Formula & System & Method & Remark & Binding energy E$_b$ of the magnesium 2p3/2 level with respect to the vacuum level of the surface without adsorbates (calibrated to one measured line) [eV] \\
\hline
clean (100) surface of MgO & surface Mg atom (bonded to 5 O, and to F of the adsorbate; 0.2 Å above the adsorbate-free surface's top heavy atom) beside reacted HF (split into F (on Mg) and H (on O)), coverage 0.71 × 10¹⁴ cm⁻² & PBEsol ΔSCF on r2SCAN+rVV10 geometries & its lab check passed, but had no case like this; its calibration, in a metal, may not carry over; other products may be lower & 53.62 \\